Simulation summary

## Fe3ZnC (Pm-3m)
HISS results
atomic volume: 12.6 Å3/atom

## Co<sub>3</sub>NiSi<sub>6</sub>V<sub>2</sub> (No. 42)
DFT-r2SCAN results
mean density of states in a window of roughly ±0.4 eV centred on E<sub>F</sub>: 0.335 states/eV per atom
maximum zone-centre phonon frequency ω<sub>max</sub> of the modelled cell: 434.9 cm^-1
mixing enthalpy with respect to P-4m2 Co<sub>2</sub>VSi<sub>3</sub> and P-4m2 Ni<sub>2</sub>VSi<sub>3</sub>: -32.99 meV atom⁻¹

## InNbSn (No. 63)
DFT-PBEsol results
lowest zone-center optical phonon frequency (negative if imaginary): 71.09 cm^-1

## KRbS<sub>4</sub>Sb<sub>2</sub> (No. 5), ε<sub>biax</sub> = +1.6% in the (001) plane
DFT-r2SCAN results
energy difference ΔE with respect to the unstrained lattice: 1.487 meV atom⁻¹
mean in-plane stress σ<sub>∥</sub> (positive = tensile): 0.455 GPa